Calculated properties

| compound | case | functional | remark | result |
|---|---|---|---|---|
| Si(110):H (1 H per top Si) | etch step (*Si)(*SiH)2SiCl + HCl(g) → (*Si)(*SiH)SiCl2 + *SiH2 (HCl breaking the Si-Si chain bond), supercell cross-section 1.25 nm² | r²SCAN+rVV10 | its k-points omit Γ, so the gap may be too wide | theoretical HOMO–LUMO gap of the thin slab before the step, including surface states 2.08 eV; theoretical electronic gap of the thin slab model at the TS geometry, counting surface states 1.97 eV; theoretical HOMO–LUMO gap of the thin slab with the reaction products adsorbed, including surface states 2.03 eV |
| D022 Al3Ta | TiAl3 prototype, Pearson symbol tI8 | DFT (r2SCAN) | not checked against measurements | Ta s-orbital share of the PDOS at EF 1 %; Ta d-state weight in the summed PDOS at EF 81 %; percentage Al p character of the projected density of states at the Fermi level 13 %; Al d-state weight in the summed PDOS at EF 4 % |